| Formula | Symmetry | System | Theory | Remark | Result |
|---|---|---|---|---|---|
| MgTi4S8 | R-3m | - | r2SCAN-L | - | density of states within about 0.4 eV of the Fermi level 0.533 states/eV per atom |
| ZrS | P4/nmm | P dopant on a S site, substitution level 1/16 | HSE06 | - | density of states within about 0.4 eV of the Fermi level 0.466 states/eV per atom |
| Hf2TaSe3Te3 | P3m1 | neutral antisite Ta on the Hf sublattice (next to 6 Te), 36-atom supercell | HSE06+D3(BJ) | - | density of states within about 0.4 eV of the Fermi level 0.313 states/eV per atom |
| ScPdGa | P-6m2 | - | PBEsol | - | density of states within about 0.4 eV of the Fermi level 0.655 states/eV per atom |
| D022 TaAl3 | - | - | PBEsol | - | density of states within about 0.4 eV of the Fermi level 0.191 states/eV per atom |
| TaWSiC3 | Cm | - | r2SCAN | - | density of states within about 0.4 eV of the Fermi level 0.359 states/eV per atom; shear modulus (Hill average) 100.6 GPa; Young's modulus (Hill average) 263.7 GPa; Poisson's ratio (Hill average) 0.311; longitudinal speed of sound in a polycrystal 6.185 km/s; transverse speed of sound in a polycrystal 3.239 km/s |
| WPd3 | I4/mmm | - | rMS-RPBEl | - | density of states within about 0.4 eV of the Fermi level 0.626 states/eV per atom |
| Hf3ZrC3N | Cm | - | HSE06 | - | density of states within about 0.4 eV of the Fermi level 0.130 states/eV per atom |
| La8Ge5Te | I-4 | Pb dopant on a Ge site (site 1 of 2), substitution level 1/10 | revTPSS | - | density of states within about 0.4 eV of the Fermi level 0.734 states/eV per atom |
| CdSnS2 | P4/mmm | Ga dopant on a Sn site, substitution level 1/8 | MN15-L | - | density of states within about 0.4 eV of the Fermi level 0.157 states/eV per atom |
| MgCoAs | Pnma | - | r2SCAN | - | density of states within about 0.4 eV of the Fermi level 0.581 states/eV per atom |
| PtPd5GeSi2 | Amm2 | Cd dopant on a Pd site (site 3 of 3), substitution level 1/20 | HSE12s | - | density of states within about 0.4 eV of the Fermi level 0.153 states/eV per atom |
| hexagonal NbB2 | - | As dopant on a Nb site, substitution level 1/8 | r2SCAN+SOC | - | density of states within about 0.4 eV of the Fermi level 0.304 states/eV per atom |
| Zr8Al4CN3 | P-3m1 | P dopant on a N site (site 2 of 2), substitution level 1/9 | HSEsol | - | density of states within about 0.4 eV of the Fermi level 0.291 states/eV per atom |
| Ni3N | P6322 | - | PBEsol | - | density of states within about 0.4 eV of the Fermi level 0.699 states/eV per atom |
| TaSn2PtSe8 | P3m1 | P dopant on a Se site (site 5 of 8), substitution level 1/32 | r2SCAN | - | density of states within about 0.4 eV of the Fermi level 0.247 states/eV per atom |
| Nb2MoNi | P4/mmm | vanadium dopant on a Nb site, substitution level 1/16 | r2SCAN | - | density of states within about 0.4 eV of the Fermi level 0.804 states/eV per atom |
| Ba2PdZn3Ga4 | P-4m2 | neutral antisite Pd on the Zn sublattice (4-fold site), 30-atom supercell | r2SCAN | - | density of states within about 0.4 eV of the Fermi level 0.446 states/eV per atom |
| CaLaPdCu | F-43m | Lu dopant on a La site, substitution level 1/8 | OFR2 | - | density of states within about 0.4 eV of the Fermi level 0.644 states/eV per atom |
| TiCuAl | I4mm | Au dopant on a Cu site, substitution level 1/9 | r2SCAN+rVV10 | - | density of states within about 0.4 eV of the Fermi level 0.640 states/eV per atom |
| yuanjiangite (AuSn) | - | Pb dopant on an Au site, substitution level 1/16 | PBEsol | - | density of states within about 0.4 eV of the Fermi level 0.368 states/eV per atom |
| Hf2Ti4In3 | C2/m | neutral O interstitial, 27-atom cell | r2SCAN | - | density of states within about 0.4 eV of the Fermi level 0.799 states/eV per atom |
| HfMoWO9 | P4mm | - | r2SCAN | doubtful: two programs disagree under PBEsol | density of states within about 0.4 eV of the Fermi level 0.305 states/eV per atom |
| low-temperature triclinic IrTe2 | - | Sb dopant on a Te site (site 3 of 5), substitution level 1/30 | TM | - | density of states within about 0.4 eV of the Fermi level 0.438 states/eV per atom |
| RhPt3 | P4/mmm | +2.4% biaxial strain in the (001) plane | HSE06 | - | density of states within about 0.4 eV of the Fermi level 1.193 states/eV per atom |
| Hf2TaS4Se2 | P3m1 | - | optB88-vdW | - | density of states within about 0.4 eV of the Fermi level 0.262 states/eV per atom |
| La2Pd3Ga4Sn | P-4m2 | neutral interstitial H, 30-atom supercell | r2SCAN+D3(BJ)-ATM+SOC | - | density of states within about 0.4 eV of the Fermi level 0.469 states/eV per atom |
| Mg3Y3Au2Al | P31m | - | PBEsol | - | density of states within about 0.4 eV of the Fermi level 0.618 states/eV per atom |
| HfZr6C2N5 | Imm2 | P substituting for N (site 4 of 5), 1 in 10 | MS-PBEl | - | density of states within about 0.4 eV of the Fermi level 0.279 states/eV per atom |
| Mo3Al8 | C2/m | Sb dopant on a Mo site (11-fold site), substitution level 1/9 | r2SCAN+SOC | - | density of states within about 0.4 eV of the Fermi level 0.276 states/eV per atom |
| Sn2AsTe | P-3m1 | Cl dopant on a Te site (site 2 of 2), substitution level 1/9 | r2SCAN | - | density of states within about 0.4 eV of the Fermi level 0.397 states/eV per atom |
| TiPdZnAl | F-43m | neutral antisite Pd on the Zn sublattice, 32-atom supercell | r2SCAN+SOC | - | density of states within about 0.4 eV of the Fermi level 0.473 states/eV per atom |